First-principles data

PbHg4Se5 [Imm2] was studied in GGA-PBEsol, where its me* equals 0.31 m_e.

Within LDA, Ca3Mg3In2 [P-62m, No. 189] is found to have a density of states N(E) averaged over approximately EF ± 0.4 eV of 0.652 states/eV per atom.

Within HSE, the InPO4(100) surface [I-4, No. 82] (film thickness 5.2 Å) is found to have a theoretical energy band gap of 4.81 eV. As measured, bulk InPO4 (orthorhombic, Cmcm) has a band gap of 4.5 eV.

A neutral missing Pt atom in MgScPtCu [F-43m, No. 216] (32-atom simulation cell) was studied in HSE, where its density of states N(E) averaged over approximately EF ± 0.4 eV equals 0.484 states/eV per atom.

A neutral Te vacancy in Ti2SbTe2 [R-3m] (35-atom cell) was studied in rVV10, where its density of states N(E) averaged over approximately EF ± 0.4 eV equals 0.961 states/eV per atom.

A C dopant on a P site in CaPS3 [P2_1/c, No. 14] (on 1 of 8 sublattice sites) was studied in r2SCAN50 (remark: doubtful), where its theoretical largest gap near EF equals 4.492 eV.

Within GGA-PBEsol, a (001) surface slab of RuFeIr3 (slab thickness of about 10 Å, indexed in the ordered cell, Ir atoms nearest the surface replaced with Co) is found to have an average distance from each atom to its closest neighbor of 2.543 Å, a height difference Δz between the highest and lowest atoms of 8.082 Å and a first-neighbor distance from a substitutional site to the film's host atoms of 2.521 Å.

A nanosheet of Ta2BSe2 [R-3m, No. 166] (2 monolayers) was studied in r²SCAN, where its theoretical energy band gap equals 0.00 eV.